Computed values

A 2D sheet of hexagonal ordered InTe0.5Se0.5 (space group P6_3mc, hexagonal) (1-layer-thick film) was studied in PBEsol+D3 (remark: doubtful), where its IP equals 5.21 eV.

Within LAK, the (11-20) surface of Mg2AsCl (space group R3m) (6.5 Å film) is found to have an IP of 4.79 eV.

Within PBE, rhombohedral ordered Ga0.4Al0.6As (11-20) (space group R3m, rhombohedral) (d_slab = 4.1 Å) is found to have an IP of 5.45 eV.

Within PBEsol, wurtzite tin carbide (11-20) (d_slab = 8.9 Å, hydrogen termination) is found to have an IP of 4.63 eV.

Within PBEsol, orthorhombic silver tetrathiophosphate (100) (space group Pmn2_1, orthorhombic) (d_slab = 7.5 Å) is found to have an IP of 5.72 eV.

Within PBE+SOC, a 2D sheet of Bi1 S2 Sc3 Se2 Te2 (remark: doubtful) is found to have an IP of 5.70 eV.

Within PBEsol, the (110) surface of chalcopyrite CuGaS2 (space group I-42d) (7.5 Å film) is found to have an IP of 5.39 eV.

Within LDA, a sheet of WMoS4 (space group Pmma) (2 layers) is found to have an IP of 5.59 eV.

tetragonal Br1 Ca1 P1 Sr1 (110) (space group P4/mmm, tetragonal) (d_slab = 6.1 Å) was studied in PBE, where its IP equals 3.15 eV.

Within PBE, orthorhombic Al1 As2 Ga2 Sb1 (100) (space group Imm2, orthorhombic) (d_slab = 4.2 Å) is found to have an IP of 5.01 eV.

Within r2SCAN, tetragonal ordered ZnSe0.5Te0.25S0.25 (100) (space group I-42m, tetragonal) (d_slab = 5.7 Å) is found to have an IP of 6.09 eV.

Within PBE+D3, a sheet of InSe (space group R3m) (1 layer) is found to have an IP of 6.00 eV.

orthorhombic ordered NbAs0.5P0.5 (010) (space group Imm2, orthorhombic) (d_slab = 3.4 Å) was studied in WC+SOC, where its IP equals 4.92 eV.

orthorhombic Ge1 Si5 (010) (space group Imm2, orthorhombic) (d_slab = 11.6 Å, hydrogen termination) was studied in PBEsol, where its IP equals 4.55 eV.

Within PBEsol, 3C-silicon carbide (110) (d_slab = 15.5 Å, hydrogen termination) is found to have an IP of 5.03 eV.

monoclinic Ag3 Cs1 S2 (100) (space group C2/m, monoclinic) (d_slab = 14.6 Å) was studied in PBEsol, where its IP equals 4.02 eV.

hexagonal Cl3 Fe1 Rb1 (10-10) (space group P6_3/mmc, hexagonal) (d_slab = 12.2 Å) was studied in r2SCAN, where its IP equals 3.79 eV.

The (11-20) surface of R8 Sn (space group R-3) (12.7 Å film, hydrogen-capped) was studied in RPBE+D3, where its IP equals 4.13 eV.

Within PBE, trigonal ordered Cd0.5Zn0.5Te (11-20) (space group P3m1, trigonal) (d_slab = 9.0 Å) is found to have an IP of 5.42 eV.

tetragonal Ca1 I1 Sb1 Sr1 (110) (space group P4/mmm, tetragonal) (d_slab = 13.2 Å) was studied in HSE06+D4, where its IP equals 3.84 eV.

A sheet of Hf2ZrSe6 (space group C2/m) (1 layer) was studied in PBE+D3(BJ), where its IP equals 5.47 eV.

The (010) surface of CdHgZnTe3 (space group Imm2) (4.5 Å film) was studied in LDA, where its IP equals 5.37 eV.

trigonal ordered Ga0.5In0.5Sb (11-20) (space group P3m1, trigonal) (d_slab = 6.8 Å) was studied in LAK, where its IP equals 5.01 eV.

Within PBE, the (11-20) surface of RbKCl2 (space group R-3m) (6.8 Å film) is found to have an IP of 5.42 eV.

Within HSE06, chalcopyrite copper gallium selenide (110) (d_slab = 7.9 Å) is found to have an IP of 5.84 eV.

cinnabar-type cadmium telluride (10-10) (space group P3_221, trigonal) (d_slab = 5.3 Å) was studied in PBE, where its IP equals 5.15 eV. Measurements on CdTe (phase not stated) find an ionisation energy of 5.78 eV (photothreshold).

A 2D sheet of monoclinic Cl3 Li2 Mo6 P3 (space group Pm, monoclinic) (1-layer-thick film) was studied in LDA (remark: doubtful), where its IP equals 4.25 eV.

orthorhombic zinc silicate (010) (space group Pbam, orthorhombic) (d_slab = 4.7 Å) was studied in PBE0, where its IP equals 6.39 eV.

trigonal ordered Sn0.75Si0.25 (11-20) (space group P3m1, trigonal) (d_slab = 6.6 Å, hydrogen termination) was studied in PBEsol, where its IP equals 4.99 eV.

Within PBEsol, the (100) surface of Ga2NP (space group Pmn21) (3.5 Å film) is found to have an IP of 5.66 eV.

Within PBEsol, orthorhombic ordered Si0.5Ge0.5 (100) (space group Ama2, orthorhombic) (d_slab = 7.8 Å, hydrogen termination) is found to have an IP of 4.57 eV.

Within PBE, trigonal Ca1 Sb2 Zn2 (11-20) (space group P-3m1, trigonal) (d_slab = 9.0 Å) is found to have an IP of 4.03 eV.